DFT results

Calculations on tetragonal ZnAl₅ (P4/mmm) with DFT (r2SCAN) yield a width of the hyperbolic range of photon energy of 0.00 eV, a chroma C* of 1, a lightness L* of 95, a redness a* of -1, a yellowness b* of -1 and a least plasma energy over polarisations of 10.36 eV.
Calculations on orthorhombic Ca₂Ni₂Rh (Immm) with DFT (r2SCAN) yield a phonon-limited resistivity at 300 K along the best direction in r2SCAN, with any correction for spin-orbit coupling of 9.45 μΩ cm.
With isotropic Eliashberg theory in r2SCAN, we obtain for Pd3Al2 (I4/mmm) a superconducting temperature by isotropic Eliashberg theory of 0.0 K.
With Ziman's formula (on r2SCAN's electron-phonon coupling, with PBEsol's spin-orbit correction), we obtain for Mg3TaIr4 (P4/mmm) a rise of the phonon-limited resistivity with temperature at 300 K of 0.360 % per K.
With DFT (r2SCAN), we obtain for rhombohedral NiOsF₆ (R-3) a volume of 12.2 Å³ per atom.
Calculations on trigonal ZnAlAsS (P3m1) with r2SCANh yield a net magnetic moment of 0.00 μB per atom.
With hybrid DFT (HSE06), we obtain for monoclinic Mg(SCN)₂ (C2/m) a calculated least direct gap of 5.59 eV.
With hybrid DFT (HSE06), we obtain for tetragonal AgHg₂GaS₄ (I-42m) a net magnetic moment of 0.00 μB per atom.